DFT results

| Compound | Symmetry | Case | Method | Result |
|---|---|---|---|---|
| NbSi4W(010) surface | P21/m | slab thickness = 4.6 Å | PBE | surface energy 2.1 J/m^2 |
| C2HfNb | R-3m | Ti substituting for Nb (Ti(Nb)), 1-in-7 replacement | r2SCAN | cell length a 3.209 angstrom; cell length c 15.77 angstrom; mean dopant-site bond length (CN = 6) 2.236 angstrom; ΔV/V (per-atom volumes) -0.520 % |
| N3Nb2Ta | Cm | - | PBEsol | cell length a 7.651 angstrom; b 2.931 angstrom; cell length c 5.828 angstrom |
| Mg3STe2(11-20) surface | P-3m1 | slab thickness = 8.0 Å | WC | calculated smallest direct gap 1.119 eV |